Computed values

Within r2SCAN, VCoRhGe (I-4m2) is found to have a color coordinate L* of 81, a redness (a*) of -1, a b* (CIELAB color) of -1 and a C* (CIELAB color) of 2.

YTiSbO₆ (P-31c, no. 163) was studied in r2SCAN, where its Sb 5p orbital occupancy per atom equals 1.0, its Sb 5p-band center vs. VBM (occupied states) equals -4.21 eV, its O 2p orbital occupancy per atom equals 5.0 and its O 2p-band center vs. VBM (occupied states) equals -1.91 eV.

Within r2SCAN+rVV10, CaLaN (P3m1) is found to have an average volume of calcium atoms by Bader partitioning of 17.4 Å3, an average volume of lanthanum atoms by Bader partitioning of 36.8 Å3 and an average volume of nitrogen atoms by Bader partitioning of 18.3 Å3.

Within r2SCAN, TiPdPtGa (I-4m2, no. 119) is found to have an average volume of titanium atoms by Bader partitioning of 9.5 Å3, an average volume of palladium atoms by Bader partitioning of 16.8 Å3, an average volume of platinum atoms by Bader partitioning of 20.5 Å3 and an average volume of gallium atoms by Bader partitioning of 12.9 Å3.